Computed values

gaseous Sn(allyl)Cl3, name: (allyl)trichlorotin by binary-encounter-Bethe (BEB) theory on G0W0 levels//ωB97X-D3(BJ) (remark: not checked against measurements) → electron-impact total ionization cross section (TICS) at 10 eV 0.00757 Å², electron-impact total ionization cross section (TICS) at 12 eV 0.345 Å², electron-impact total ionization cross section (TICS) at 15 eV 2.97 Å², electron-impact total ionization cross section (TICS) at 20 eV 8.13 Å², electron-impact total ionization cross section (TICS) at 30 eV 15.2 Å², electron-impact total ionization cross section (TICS) at 50 eV 20.6 Å²
gaseous Si(vinyl)F, name: fluoro(vinyl)silicon by binary-encounter-Bethe (BEB) theory on G0W0 levels//ωB97X-D3(BJ) (remark: not checked against measurements) → electron-impact total ionization cross section (TICS) at 10 eV 0.137 Å², electron-impact total ionization cross section (TICS) at 12 eV 0.615 Å², electron-impact total ionization cross section (TICS) at 15 eV 1.58 Å², electron-impact total ionization cross section (TICS) at 20 eV 3.51 Å², electron-impact total ionization cross section (TICS) at 30 eV 6.46 Å², electron-impact total ionization cross section (TICS) at 50 eV 8.82 Å²
gaseous Se(NCO)2, name: bis(isocyanato)selenium by binary-encounter-Bethe (BEB) theory on G0W0 levels//ωB97X-D3(BJ) (remark: not checked against measurements) → electron-impact total ionization cross section (TICS) at 10 eV 0.104 Å², electron-impact total ionization cross section (TICS) at 12 eV 0.490 Å², electron-impact total ionization cross section (TICS) at 15 eV 1.56 Å², electron-impact total ionization cross section (TICS) at 20 eV 3.93 Å², electron-impact total ionization cross section (TICS) at 30 eV 7.89 Å², electron-impact total ionization cross section (TICS) at 50 eV 11.6 Å²
gaseous ZnMe2(NH3), name: amminedimethylzinc by binary-encounter-Bethe (BEB) theory on G0W0 levels//ωB97X-D3(BJ) (remark: not checked against measurements) → electron-impact total ionization cross section (TICS) at 10 eV 0.248 Å², electron-impact total ionization cross section (TICS) at 12 eV 0.795 Å², electron-impact total ionization cross section (TICS) at 15 eV 2.24 Å², electron-impact total ionization cross section (TICS) at 20 eV 4.99 Å², electron-impact total ionization cross section (TICS) at 30 eV 9.09 Å², electron-impact total ionization cross section (TICS) at 50 eV 12.5 Å²
gaseous SiMe2(NMe2)2, name: bis(dimethylamino)dimethylsilane by binary-encounter-Bethe (BEB) theory on G0W0 levels//ωB97X-D3(BJ) (remark: not checked against measurements) → electron-impact total ionization cross section (TICS) at 10 eV 0.577 Å², electron-impact total ionization cross section (TICS) at 12 eV 1.39 Å², electron-impact total ionization cross section (TICS) at 15 eV 3.90 Å², electron-impact total ionization cross section (TICS) at 20 eV 10.1 Å², electron-impact total ionization cross section (TICS) at 30 eV 19.0 Å², electron-impact total ionization cross section (TICS) at 50 eV 26.0 Å²
gaseous Pt(CO)3, name: tricarbonylplatinum by binary-encounter-Bethe (BEB) theory on G0W0 levels//ωB97X-D3(BJ) (remark: not checked against measurements) → electron-impact total ionization cross section (TICS) at 10 eV 0.174 Å², electron-impact total ionization cross section (TICS) at 12 eV 1.07 Å², electron-impact total ionization cross section (TICS) at 15 eV 2.44 Å², electron-impact total ionization cross section (TICS) at 20 eV 5.19 Å², electron-impact total ionization cross section (TICS) at 30 eV 9.92 Å², electron-impact total ionization cross section (TICS) at 50 eV 14.1 Å²
gaseous SbCl2(NiPr2), name: dichloro(diisopropylamido)antimony by binary-encounter-Bethe (BEB) theory on Hartree-Fock orbitals with an ωB97M-V threshold (remark: not checked against measurements) → electron-impact total ionization cross section (TICS) at 10 eV 0.291 Å², electron-impact total ionization cross section (TICS) at 12 eV 0.909 Å², electron-impact total ionization cross section (TICS) at 15 eV 3.34 Å², electron-impact total ionization cross section (TICS) at 20 eV 9.57 Å², electron-impact total ionization cross section (TICS) at 30 eV 18.6 Å², electron-impact total ionization cross section (TICS) at 50 eV 26.1 Å²
gaseous ZnCl(dmae), name: chloro(2-dimethylaminoethoxo)zinc by binary-encounter-Bethe (BEB) theory on G0W0 levels//ωB97X-D3(BJ) (remark: not checked against measurements) → electron-impact total ionization cross section (TICS) at 10 eV 0.0590 Å², electron-impact total ionization cross section (TICS) at 12 eV 0.765 Å², electron-impact total ionization cross section (TICS) at 15 eV 2.65 Å², electron-impact total ionization cross section (TICS) at 20 eV 6.73 Å², electron-impact total ionization cross section (TICS) at 30 eV 13.0 Å², electron-impact total ionization cross section (TICS) at 50 eV 18.8 Å²
gaseous InCl2(hmds), name: (bis(trimethylsilyl)amido)dichloroindium by binary-encounter-Bethe (BEB) theory on G0W0 levels//ωB97X-D3(BJ) (remark: not checked against measurements) → electron-impact total ionization cross section (TICS) at 10 eV 0.0932 Å², electron-impact total ionization cross section (TICS) at 12 eV 0.959 Å², electron-impact total ionization cross section (TICS) at 15 eV 5.09 Å², electron-impact total ionization cross section (TICS) at 20 eV 14.3 Å², electron-impact total ionization cross section (TICS) at 30 eV 26.8 Å², electron-impact total ionization cross section (TICS) at 50 eV 36.5 Å²
gaseous WCl5, name: tungsten pentachloride by binary-encounter-Bethe (BEB) theory on G0W0 levels//ωB97X-D3(BJ) (remark: not checked against measurements) → electron-impact total ionization cross section (TICS) at 10 eV 0.0918 Å², electron-impact total ionization cross section (TICS) at 12 eV 0.483 Å², electron-impact total ionization cross section (TICS) at 15 eV 3.04 Å², electron-impact total ionization cross section (TICS) at 20 eV 8.61 Å², electron-impact total ionization cross section (TICS) at 30 eV 15.7 Å², electron-impact total ionization cross section (TICS) at 50 eV 21.0 Å²
gaseous SiH2(OH2), name: aquadihydridosilicon by binary-encounter-Bethe (BEB) theory on G0W0 levels//ωB97X-D3(BJ) (remark: not checked against measurements) → electron-impact total ionization cross section (TICS) at 10 eV 0.664 Å², electron-impact total ionization cross section (TICS) at 12 eV 1.44 Å², electron-impact total ionization cross section (TICS) at 15 eV 2.63 Å², electron-impact total ionization cross section (TICS) at 20 eV 4.31 Å², electron-impact total ionization cross section (TICS) at 30 eV 6.38 Å², electron-impact total ionization cross section (TICS) at 50 eV 7.62 Å²
gaseous SiClBrI, name: bromochloroiodosilyl radical by binary-encounter-Bethe (BEB) theory on G0W0 levels//ωB97X-D3(BJ) (remark: not checked against measurements) → electron-impact total ionization cross section (TICS) at 10 eV 0.145 Å², electron-impact total ionization cross section (TICS) at 12 eV 1.09 Å², electron-impact total ionization cross section (TICS) at 15 eV 3.82 Å², electron-impact total ionization cross section (TICS) at 20 eV 8.03 Å², electron-impact total ionization cross section (TICS) at 30 eV 13.0 Å², electron-impact total ionization cross section (TICS) at 50 eV 16.1 Å²
gaseous Hf(SiH3)(NMe2)3, name: tris(dimethylamido)(silyl)hafnium by binary-encounter-Bethe (BEB) theory on Hartree-Fock orbitals with an ωB97M-V threshold (remark: not checked against measurements) → electron-impact total ionization cross section (TICS) at 10 eV 0.706 Å², electron-impact total ionization cross section (TICS) at 12 eV 2.08 Å², electron-impact total ionization cross section (TICS) at 15 eV 5.23 Å², electron-impact total ionization cross section (TICS) at 20 eV 11.9 Å², electron-impact total ionization cross section (TICS) at 30 eV 22.0 Å², electron-impact total ionization cross section (TICS) at 50 eV 29.9 Å²